Computed values

GGA-PBEsol run on GaSiSrZn2 (space group I4mm) finished: wavenumber of the lowest-lying optical phonon at the Brillouin zone centre (negative if imaginary) = 80.67 cm-1
HISS run on HgPbSeTe (space group Cm) finished: atomic volume = 32.7 Å³/atom
optB88-vdW run on magnesium tetraphosphide (space group P21/c), at 2.5 GPa finished: theoretical E_gap = 0.52 eV
HSE run on Al5P3Sb2 (space group R3m), -3% biaxial strain in the (10-10) plane finished: atomic volume = 22.8 Å³/atom
GGA-PBEsol run on Co2MnSn4 (space group R-3m) finished: elastic stiffness constant C33 = 226.7 GPa, elastic stiffness constant C44 = 64.59 GPa, Poisson's ratio ν_H in the Hill approximation = 0.327, longitudinal wave speed c_L in a polycrystal = 4.629 km/s, polycrystalline shear wave velocity = 2.348 km/s, elastic Debye temperature θ_D = 307.1 K
GGA-PBEsol run on Ag4InLa2Zn3 (space group Amm2) (remark: doubtful: the cell and its end members may not have kept one structure) finished: LaAg2Zn2–LaAg2In2 mixing energy (I4/mmm endmembers as reference) = 8.240 meV/atom
HSE run on Ge2OSb2 (space group Cmc21) finished: atomic volume = 26.2 Å³/atom
PET-MAD-S 1.6 (machine-learned potential) run on Cu6SnWS8 (space group F-43m) finished: E_f = -0.51 eV atom⁻¹